Simulation summary

α-quartz GeO2 (space group P3121), Al on Ge's site, charge 0, spin 1/2, about C1 symmetry, nucleus: Ge with 4 O at 1.72 to 1.75 Å, 3.97 Å from the atom with the most spin
functional: DD-PBE0 on HSE06 geometries
remark: HSE06, which gave the structure, may spread the hole too far
quadrupole coupling eQVzz/h of ⁷³Ge: 18.4 MHz
net spin on the atom (in its Voronoi cell): -0.001 electrons